Computed values

With DFT (r2SCAN), we obtain for calcium palladium nitride (Ca8PdN4) (No. 216) a field gradient Vzz (Pd) of 0.00 ×10²¹ V/m², a field gradient Vzz (N) of -0.71 ×10²¹ V/m², a field gradient's asymmetry (N) of 0.00, a quadrupole coupling size (N) of 0.351 MHz and a highest NQR line (N) of 0.263 MHz. Calculations on barium gallium selenide (BaGa2Se4) (No. 97) with r²SCAN+rVV10 yield a field gradient Vzz (Ba) of 3.96 ×10²¹ V/m², a field gradient's asymmetry (Ba) of 0.00, a quadrupole coupling size (Ba) of 22.6 MHz, a highest NQR line (Ba) of 11.3 MHz, a field gradient Vzz (Ga) of -1.26 ×10²¹ V/m² and a field gradient's asymmetry (Ga) of 0.76. Calculations on barium cerium nickel selenide (BaCeNiSe4) (No. 11) with r²SCAN+rVV10 yield a field gradient Vzz (Ba) of 6.11 ×10²¹ V/m², a field gradient's asymmetry (Ba) of 0.50, a quadrupole coupling size (Ba) of 34.9 MHz, a highest NQR line (Ba) of 18.1 MHz, a field gradient Vzz (Ni) of 7.86 ×10²¹ V/m² and a field gradient's asymmetry (Ni) of 0.42. Calculations on RbTlTeSe4 (Cm) with r²SCAN+rVV10 yield a field gradient Vzz (Te) of -100 ×10²¹ V/m² and a field gradient's asymmetry (Te) of 0.03. With DFT (r2SCAN), we obtain for sodium copper tantalum sulfide (NaCu2TaS4) (No. 40) a field gradient Vzz (Na) of 0.179 ×10²¹ V/m², a field gradient's asymmetry (Na) of 0.44, a quadrupole coupling size (Na) of 0.450 MHz, a highest NQR line (Na) of 0.232 MHz, a field gradient Vzz (Ta) of -10.1 ×10²¹ V/m² and a field gradient's asymmetry (Ta) of 0.19. Calculations on Pb2ZnTeO6 (No. 12) with DFT (r2SCAN) yield a field gradient Vzz (Te) of -0.90 ×10²¹ V/m² and a field gradient's asymmetry (Te) of 0.51. With DFT (r2SCAN), we obtain for the Ba-Cd compound BaCd11 (No. 141) a field gradient Vzz (Ba) of -0.61 ×10²¹ V/m², a field gradient's asymmetry (Ba) of 0.00, a quadrupole coupling size (Ba) of 3.50 MHz and a highest NQR line (Ba) of 1.75 MHz. With DFT (r2SCAN), we obtain for calcium lanthanum silicide (Ca3La2Si4) (No. 14) a field gradient Vzz (La) of 12.2 ×10²¹ V/m², a field gradient's asymmetry (La) of 0.23, a quadrupole coupling size (La) of 60.7 MHz and a highest NQR line (La) of 12.9 MHz. With r²SCAN+rVV10, we obtain for In4GeS3 (Pmmn) a field gradient Vzz (Ge) of 2.85 ×10²¹ V/m², a field gradient's asymmetry (Ge) of 0.01, a quadrupole coupling size (Ge) of 13.5 MHz and a highest NQR line (Ge) of 2.25 MHz. With DFT (r2SCAN), we obtain for the Ce-Pd-Sn compound CePdSn (No. 189) a field gradient Vzz (Sn) of 10.4 ×10²¹ V/m² and a field gradient's asymmetry (Sn) of 0.11. Calculations on calcium palladium zinc germanide (Ca2Pd3ZnGe4) (No. 115) with DFT (r2SCAN) yield a field gradient Vzz (Ca) of 1.22 ×10²¹ V/m², a field gradient's asymmetry (Ca) of 0.29, a quadrupole coupling size (Ca) of 1.20 MHz, a highest NQR line (Ca) of 0.255 MHz, a field gradient Vzz (Zn) of -0.70 ×10²¹ V/m² and a field gradient's asymmetry (Zn) of 0.00. With DFT (r2SCAN), we obtain for lanthanum yttrium indium carbide (La2YInC) (No. 123) a field gradient Vzz (In) of -2.35 ×10²¹ V/m², a field gradient's asymmetry (In) of 0.00, a quadrupole coupling size (In) of 44.0 MHz, a highest NQR line (In) of 7.33 MHz, a field gradient Vzz (C) of 0.19 ×10²¹ V/m² and a field gradient's asymmetry (C) of 0.00. Calculations on Sc5PdZn4 (P4/mmm) with DFT (r2SCAN) yield a field gradient Vzz (Pd) of -2.31 ×10²¹ V/m², a field gradient's asymmetry (Pd) of 0.00, a quadrupole coupling size (Pd) of 36.9 MHz and a highest NQR line (Pd) of 11.1 MHz. Calculations on sodium thallium silver selenide (NaTl2AgSe2) (No. 72) with r²SCAN+rVV10 yield a field gradient Vzz (Na) of -0.34 ×10²¹ V/m², a field gradient's asymmetry (Na) of 0.42, a quadrupole coupling size (Na) of 0.844 MHz, a highest NQR line (Na) of 0.434 MHz, a field gradient Vzz (Tl) of -6.07 ×10²¹ V/m² and a field gradient's asymmetry (Tl) of 0.51. With r²SCAN+rVV10, we obtain for GeSeF (C2/m) a field gradient Vzz (Ge) of 6.30 ×10²¹ V/m², a field gradient's asymmetry (Ge) of 0.95, a quadrupole coupling size (Ge) of 29.8 MHz, a highest NQR line (Ge) of 4.59 MHz, a field gradient Vzz (Se) of -43.2 ×10²¹ V/m² and a field gradient's asymmetry (Se) of 0.37. Calculations on ordered Hf0.75Ti0.25Al2 (No. 160) with DFT (r2SCAN) yield a field gradient Vzz (Ti) of -0.05 ×10²¹ V/m², a field gradient's asymmetry (Ti) of 0.00, a quadrupole coupling size (Ti) of 0.300 MHz and a highest NQR line (Ti) of 0.064 MHz. With DFT (r2SCAN), we obtain for the Ca-Y-Pd compound Ca2YPd3 (No. 65) a field gradient Vzz (Y) of 0.98 ×10²¹ V/m² and a field gradient's asymmetry (Y) of 0.01. Calculations on magnesium gallium aluminum fluoride (MgGaAlF6) (No. 149) with DFT (r2SCAN) yield a field gradient Vzz (F) of 5.60 ×10²¹ V/m² and a field gradient's asymmetry (F) of 0.72. Calculations on lithium silver platinum oxide (LiAg3Pt2O6) (No. 12) with DFT (r2SCAN) yield a field gradient Vzz (Li) of 0.015 ×10²¹ V/m², a field gradient's asymmetry (Li) of 0.15, a quadrupole coupling size (Li) of 0.014 MHz and a highest NQR line (Li) of 0.007 MHz. With DFT (r2SCAN), we obtain for BaAgIn3 (I4mm) a field gradient Vzz (Ba) of 4.44 ×10²¹ V/m², a field gradient's asymmetry (Ba) of 0.00, a quadrupole coupling size (Ba) of 25.3 MHz, a highest NQR line (Ba) of 12.7 MHz, a field gradient Vzz (Ag) of -2.27 ×10²¹ V/m² and a field gradient's asymmetry (Ag) of 0.00. With r²SCAN+rVV10, we obtain for RbMnPaSe4 (P21/m) a field gradient Vzz (Rb) of -2.74 ×10²¹ V/m², a field gradient's asymmetry (Rb) of 0.55, a quadrupole coupling size (Rb) of 8.86 MHz, a highest NQR line (Rb) of 4.65 MHz, a field gradient Vzz (Mn) of -2.93 ×10²¹ V/m² and a field gradient's asymmetry (Mn) of 0.60. With DFT (r2SCAN), we obtain for the Co-Nb-Ga compound Co2NbGa (No. 194) a field gradient Vzz (Co) of -2.10 ×10²¹ V/m², a field gradient's asymmetry (Co) of 0.42, a quadrupole coupling size (Co) of 21.3 MHz, a highest NQR line (Co) of 4.49 MHz, a field gradient Vzz (Nb) of -4.94 ×10²¹ V/m² and a field gradient's asymmetry (Nb) of 0.19. Calculations on the Sr-Cu-Au-Al compound Sr2CuAu3Al4 (No. 115) with DFT (r2SCAN) yield a field gradient Vzz (Sr) of 2.05 ×10²¹ V/m², a field gradient's asymmetry (Sr) of 0.11, a quadrupole coupling size (Sr) of 15.1 MHz, a highest NQR line (Sr) of 2.52 MHz, a field gradient Vzz (Cu) of 1.12 ×10²¹ V/m² and a field gradient's asymmetry (Cu) of 0.00. With r²SCAN+rVV10, we obtain for C9H14AgN3O5 (No. 2) a field gradient Vzz (Ag) of -23.9 ×10²¹ V/m² and a field gradient's asymmetry (Ag) of 0.32.